Calculated properties

the aqueous cleavage of the Si-O bond of Si(CH2NH2)(OH)2-OSiH3 (a cluster model of a low-k film or a silane's monolayer) by F⁻, 3 further explicit waters, etchant at 1 mol/L, associative path by r2SCAN-D4/SMD//B3LYP-D4 (remark: this method missed its lab check; the change with temperature is unreliable) => log10 of the per-bond transition state theory rate in s⁻¹ at 80 °C in 1 M etchant 5.6